DFT results

Task: estimate the r2SCAN+rVV10 result for Ag3F4 (space group R-3m).
Answer: magnetisation 0.12 T and spin polarisation at Fermi level -96 %

Task: estimate the r2SCAN with HSE06 band edges result for an O monovacancy in PdTiO4 (space group I41md) (8b (0, 0.3, 0.5), μi set by the competing phases the host would decompose into) (remark: further charges may be stable).
Answer: formation energy with Fermi level at valence band top (charge +1) 0.32 eV and formation energy with Fermi level at valence band top (charge 0) 1.73 eV

Task: estimate the r2SCAN result for the (100) facet of CrCoPt2 (space group P4/mmm) (top layer CrPt, then CoPt and, on the other side, top layer CoPt, then CrPt).
Answer: mean surface energy 2.23 J/m² and mean tensile surface stress averaged over directions 1.9 N/m

Task: estimate the HSE06 result for the (001) facet of orthorhombic perovskite caesium calcium iodide (top layer 2 I, then I, from the bulk band edges).
Answer: ionization energy 7.24 eV

Task: estimate the r2SCAN with HSE06 band edges result for F incorporated on the S sublattice in silver tetrathioarsenate (space group Pmn21) (2a (0, 0.1, 0.61)) (remark: further charges may be stable).
Answer: transition level above valence band (+1/-1) 0.83 eV and transition level below conduction band (+1/-1) 0.73 eV

Task: estimate the r2SCAN+rVV10 with HSE06 band edges result for Mg incorporated on the Sb sublattice in CsSbPo2 (space group P21/c) (at the chemical potential limit most favorable to the defect).
Answer: formation energy with Fermi level in mid gap 0.73 eV

Q: What does HSE06 give for the (310) facet of ordered Mg0.75Zn0.25O (space group Pm-3m) (top layer MgZnO2, then Mg2O2, from the bulk band edges)?
A: The electron affinity is 1.32 eV.

Q: What does r2SCAN with HSE06 band edges give for Mg incorporated on the Lu sublattice in pyrochlore lutetium stannate?
A: The unpaired electrons (charge +2) is 1, the unpaired electrons (charge +1) is 0.00, the unpaired electrons (charge 0) is 1 and the unpaired electrons (charge -1) is 0.00.

Q: What does r2SCAN give for the (10-10) facet of CsV3O6(SeO3)2 (space group P63) (top layer O, then half a plane of O, half a plane of O and CsVSe, from the bulk band edges)?
A: The ionization energy is 7.92 eV.

Task: estimate the r2SCAN result for the (001) facet of BiMnS2Cl (space group Pnma) (top layer Mn, then S).
Answer: surface energy 0.52 J/m²

Q: What does r2SCAN+rVV10 with HSE06 band edges give for O incorporated on the As sublattice in ordered CdGeAs1.5P0.5 (space group C2) (Wyckoff position 4c at (0.25, 0.26, 0.72), growth conditions giving the defect its lowest formation energy) (remark: further charges may be stable)?
A: The formation energy with Fermi level in mid gap is 2.06 eV.

Q: What does r2SCAN give for the (130) facet of V3GaN (space group Cmcm) (top layer Ga, then 3 V)?
A: The tensile surface stress averaged over directions is 1.8 N/m.

Task: estimate the r2SCAN result for La5Si3O13 (space group P63/m).
Answer: energy above hull 49 meV/atom, cohesive energy 6.86 eV/atom and density 5.47 g/cm³

Task: estimate the r2SCAN result for the (10-11) facet of SrZnSi (space group P63/mmc) (top layer half a plane of Sr, then Zn).
Answer: tensile surface stress averaged over directions 0.1 N/m

Q: What does r2SCAN give for a neutral Ni vacancy in Ni2Zn3Si (space group Fd-3m) (Ni-rich)?
A: The unrelaxed formation energy is 1.49 eV and the change of net moment is 0.0 μB.

Task: estimate the r2SCAN result for a random alloy of CuAlS1.25Se0.75 (space group I-42d).
Answer: volume 19.5 Å³ per atom

Q: What does r2SCAN give for the (0001) facet of Ca5Ni15B4 (space group P63/mmc) (top layer Ni, then Ca, 3 Ni and 2 B)?
A: The work function is 3.12 eV.

Q: What does r2SCAN give for La2C2Cl (space group C2/c)?
A: The formation energy is -1.16 eV per atom.

Task: estimate the r2SCAN result for Ba3Ti2O7 (space group Fmm2).
Answer: formation energy -3.33 eV per atom

Q: What does r2SCAN give for the (101) facet of AgMg2InS4 (space group I-42m) (top layer half a plane of Ag, then S)?
A: The filled surface states above valence top is 0.35 eV and the tensile surface stress averaged over directions is -0.2 N/m.

Task: estimate the r2SCAN with HSE06 band edges result for interstitial O in collinsite (Ca2Mg(PO4)2·2H2O).
Answer: transition level above valence band (+1/0) 0.89 eV, transition level below conduction band (+1/0) 6.58 eV, transition level above valence band (0/-2) 3.45 eV and transition level below conduction band (0/-2) 4.02 eV

Task: estimate the r2SCAN result for the (10-11) surface of C14 MoBe2 (space group P63/mmc) (ending in Mo over 2 Be and, on the other side, ending in MoBe over Be).
Answer: mean surface energy 3.35 J/m² and mean tensile surface stress averaged over directions 2.3 N/m

Task: estimate the r2SCAN with HSE06 band edges result for a Cs monovacancy in CsLiCN2 (space group P2/c) (remark: further charges may be stable).
Answer: zero phonon line (electron capture at charge 0) 3.28 eV, relaxation energy (electron capture at charge 0) 0.81 eV, mean phonon energy (electron capture at charge 0) 59 meV, lower bound on the Huang Rhys factor (electron capture at charge 0) 13.7, classical barrier to nonradiative capture (electron capture at charge 0) 1.91 eV and emission peak if radiative (electron capture at charge 0) 2.48 eV

Q: What does r2SCAN+rVV10 with HSE06 band edges give for interstitial Mg in Rb2Mg5As4 (space group Cmcm) (at the chemical potential limit most favorable to the defect)?
A: The formation energy with Fermi level in mid gap is 1.61 eV.

Q: What does r2SCAN+rVV10 with HSE06 band edges give for H vacancy in CH10AlFN2O6P2 (space group Cmcm) (site 8f at 0 0.52 0.63, in equilibrium with the phases into which the crystal would decompose)?
A: The formation energy with Fermi level in mid gap is 1.57 eV.

Q: What does PBE0 give for As incorporated on the Ge sublattice adjacent to a Ge monovacancy in rutile germanium oxide (remark: As_Ge–v_Ge(+1) can rearrange into a lower defect; the host may rearrange around As_Ge–v_Ge(+1); As_Ge–v_Ge can rearrange into a lower defect; v_Ge(0) can rearrange into a lower defect; the host may rearrange around v_Ge(0); v_Ge can rearrange into a lower defect)?
A: The binding energy (positive if they attract) (As_Ge(+1) + v_Ge(0) → As_Ge–v_Ge(+1)) is 0.41 eV.

Q: What does r2SCAN+rVV10 with HSE06 band edges give for a Zn monovacancy in ordered Mg0.25Cd0.5Zn0.25Te (space group I-4) (at the chemical potential limit most favorable to the defect) (remark: further charges may be stable)?
A: The formation energy with Fermi level in mid gap is 1.08 eV.

Q: What does r2SCAN give for the (100) facet of Dy2CoGa8 (space group P4/mmm) (top layer Dy2CoGa3, then 5 Ga)?
A: The work function is 3.65 eV.

Q: What does r2SCAN+rVV10 give for hafnium trisulphide (space group P21/m)?
A: The exfoliation energy is 20.7 meV/Å², the exfoliation energy is 47 meV/atom and the layer ionisation energy is 6.25 eV.

Task: estimate the r2SCAN with HSE06 band edges result for La incorporated on the Sr sublattice in strontium molybdate(VI) (space group P21/c) (at the chemical potential limit most favorable to the defect) (remark: further charges may be stable).
Answer: formation energy with Fermi level at valence band top (charge +1) -3.84 eV and formation energy with Fermi level at valence band top (charge 0) 0.97 eV

Q: What does r2SCAN with HSE06 band edges give for a F monovacancy in Mg2(BO3)F (space group Pnma) (at the chemical potential limit most favorable to the defect) (remark: further charges may be stable)?
A: The formation energy with Fermi level at valence band top (charge +1) is -2.08 eV, the formation energy with Fermi level at valence band top (charge 0) is 2.14 eV and the formation energy with Fermi level at valence band top (charge -1) is 7.34 eV.

Q: What does r2SCAN+U+rVV10 give for the (110) surface of Tl2MnF5·H2O (space group Cmcm) (ending in half a plane of Tl over O)?
A: The tensile surface stress averaged over directions is 0.3 N/m.